compound	space group	experiment	method	bulk modulus B [GPa]
Ba2MnScTe5	Cmc2_1, #36	-	r2SCAN+rVV10	33
La4Sn3	I-43d, #220	-	r2SCAN meta-GGA	48
LaYAlSi	Amm2, #38	-	r2SCAN meta-GGA	66
ordered CrAs0.25P0.75	Pmm2, #25	-	r2SCAN meta-GGA	107
BaV8O16	P-1, #2	-	r2SCAN+U	143
Hf4Co4Ge7	I4/mmm, #139	-	r2SCAN meta-GGA	174
C22H12MnO8	P-1, #2	-	r2SCAN+rVV10	38
BaAg2AuZn	Imm2, #44	-	r2SCAN meta-GGA	56
TaIrAu	Imm2, #44	-	r2SCAN meta-GGA	247
Pd2RhGe	Fmmm, #69	-	r2SCAN meta-GGA	185
layered perovskite Li2SrTa2O7	Cmcm, #63	-	r2SCAN meta-GGA	128
La6SeS5	C2/m, #12	-	r2SCAN+rVV10	85
Mg4CoIn	Immm, #71	-	r2SCAN meta-GGA	48
C8H18N2O12Se2V2	P-1, #2	-	r2SCAN+U+rVV10	24
Na2Mg(SeO4)2·2H2O	P-1	-	r2SCAN meta-GGA	46
TaV2Pt	Ama2, #40	-	r2SCAN meta-GGA	218
aluminum	-	bulk modulus = 76 GPa (polycrystal, average value)	r2SCAN meta-GGA	94
V5Ru6Pt	Immm	-	r2SCAN meta-GGA	274
Mn2CrVTe6	R3	-	r2SCAN+rVV10	58
Ca5Sb2As2	Cmce	-	r2SCAN+rVV10	48
CePtSn	P-62m, #189	-	r2SCAN meta-GGA	103
HfNb2	I4/mmm, #139	-	r2SCAN meta-GGA	140
Na2NiGaF7	Imma, #74	-	r2SCAN+U	69
Ba3ThSe7	Imm2, #44	-	r2SCAN+rVV10	44